| formula | symmetry | case | theory | remark | result |
|---|---|---|---|---|---|
| MgSb2TiS6 | #146 | - | GGA-PBE | - | formation energy from the elements -0.87 eV/atom |
| NbTiN2 | P4/mmm | - | GGA-PBEsol | - | ρ_calc 7.042 g/cc; mean NN distance 2.150 angstrom; cell parameter a 3.040 angstrom; lattice parameter c 4.306 angstrom; mean Ti-site bond distance (CN = 6) 2.151 angstrom |
| CaMg2PBi | #156 | +3.6% (11-20) biaxial strain, out-of-plane dimension fixed | PBE0@PBE | - | calculated energy gap 1.48 eV |
| Zr5AgSb3 | #193 | - | GGA-PBE | - | cell parameter a 8.727 angstrom; lattice parameter c 5.898 angstrom; ρ_calc 7.933 g/cc; mean NN distance 2.915 angstrom; min. Sb–1NN distance 2.970 angstrom; first-shell Sb bond distance (max.) 3.103 angstrom |
| Ca2AlTaO6 | #123 | - | SevenNet-0 (machine-learned potential) | without LO-TO splitting | highest Γ-point phonon frequency 784 cm⁻¹ |
| SnC | #186 | +3% strain applied along the [1-100] axis | HSE03 | - | calculated lowest direct bandgap 1.379 eV |
| Au2ZnSiSe4 | I-4 | - | PET-OMat-S (machine-learned potential) | without LO-TO splitting | highest Γ-point phonon frequency 361 cm⁻¹ |
| MgCdZnTe3 | P3m1 | - | GGA-PBEsol | - | cell parameter a 4.474 angstrom; lattice parameter c 11.01 angstrom; ρ_calc 5.090 g/cc; mean NN distance 2.709 angstrom |